Simulation summary

| Crystal | Method | Remark | Result |
|---|---|---|---|
| Pnma SrNbO3(100) on P21/c Pt5Se4(001) | r2SCAN+rVV10 | - | work of separation 1.70 J/m²; shortest distance across 2.53 Å; contact potential -3.07 eV |
| SrS(100) on top of CsF(100) | r2SCAN+rVV10 | - | work of separation 0.606 J/m²; shortest distance across 2.62 Å; interface dipole 2.74 eV |
| Fm-3m Pt(111) on Cmcm HfSi2(001), fit 4 | r2SCAN+rVV10 | - | work of separation 4.58 J/m²; shortest distance across 2.31 Å; contact potential 1.39 eV |
| Tm(0001) on top of hexagonal GaN(0001)B, coincidence cell 4 | r2SCAN+rVV10 | this method failed a lab check: work of separation | work of separation 4.11 J/m² |
| TiSe₂(0001) on top of Nb₃Te₄(112̄0) | r2SCAN+rVV10 | - | work of separation 0.299 J/m²; shortest distance across 2.69 Å; contact potential 1.10 eV |
| IrO₂(100) on top of ScF₃(110) | r2SCAN+rVV10 | this method failed a lab check: work of separation | work of separation 2.15 J/m² |
| KCl(110) on top of SrCN₂(011̄2) | r2SCAN+rVV10 | - | work of separation 0.451 J/m²; shortest distance across 2.75 Å; interface dipole -0.344 eV |
| P213 PtAl(111) on F-43m BAs(111)B, fit 3 | r2SCAN+rVV10 | this method failed a lab check: work of separation | work of separation 2.78 J/m² |
| Al(111) on top of PbO(100) | r2SCAN+rVV10 | this method failed a lab check: work of separation | work of separation 0.429 J/m² |
| Fm-3m NaCl(100) on R-3m RbTbS2(10-11) | r2SCAN+rVV10 | - | work of separation 0.245 J/m²; shortest distance across 2.76 Å; interface dipole 0.525 eV |
| R-3m CuCrO2(1-102) on Cmcm BaZnOS(010) | r2SCAN+rVV10 | - | work of separation 1.18 J/m²; shortest distance across 2.48 Å; interface dipole 0.000267 eV |
| t-ZrO₂(001) on top of Cu₂CdSnS₄(001) | r2SCAN+rVV10 | - | work of separation 0.336 J/m²; shortest distance across 2.14 Å; interface dipole -0.357 eV |
| Fm-3m Ag(100) on Pm-3m BaZrO3(100) | r2SCAN+rVV10 | this method failed a lab check: work of separation | work of separation 1.11 J/m² |
| F-43m VFeSb(110) on F-43m InSb(110) | r2SCAN+rVV10 | - | work of separation 1.54 J/m²; shortest distance across 2.48 Å; interface dipole -0.0248 eV |
| P63mc CdS(10-10) on P63mc CdBr2(0001) [4H polytype] | r2SCAN+rVV10 | - | work of separation 0.238 J/m²; shortest distance across 3.31 Å; interface dipole 0.525 eV |
| rhombohedral BaTiO₃(112̄0) on top of BaO(100) | r2SCAN+rVV10 | - | work of separation 0.551 J/m²; shortest distance across 2.56 Å; interface dipole 1.30 eV |
| Ag(111) on top of MgCl₂(0001) | r2SCAN+rVV10 | this method failed a lab check: work of separation | work of separation 0.282 J/m² |
| La₂O₂S(0001) on top of LiRhO₂(101̄4) | r2SCAN+rVV10 | - | work of separation 1.37 J/m²; shortest distance across 1.97 Å; interface dipole -0.488 eV |
| Ru(0001) on top of SrTiO₃(100), coincidence cell 2 | r2SCAN+rVV10 | this method failed a lab check: work of separation | work of separation 1.80 J/m² |
| hexagonal MoTe₂(0001) on top of MgO(100) | r2SCAN+rVV10 | - | work of separation 0.415 J/m²; shortest distance across 3.29 Å; interface dipole -0.0140 eV |
| Fm-3m KBr(110) on Cmce BaSiN2(010), fit 2 | r2SCAN+rVV10 | - | work of separation 0.356 J/m²; shortest distance across 2.78 Å; interface dipole 0.716 eV |
| Im-3m W(100) on P63mc GaN(10-10) | r2SCAN+rVV10 | this method failed a lab check: work of separation | work of separation 3.44 J/m² |
| TiO₂(101) [I4₁/amd] on top of Nb₂O₅(100) | r2SCAN+rVV10 | - | work of separation 1.17 J/m²; shortest distance across 2.01 Å; interface dipole -0.294 eV |
| Hf(0001)/baddeleyite-structured HfO₂(001) | r2SCAN+rVV10 | this method failed a lab check: a work of adhesion's change between two substrates | work of separation 2.66 J/m²; work of adhesion (at most twice the metal's surface energy) 2.66 J/m²; contact angle 76.9 degrees |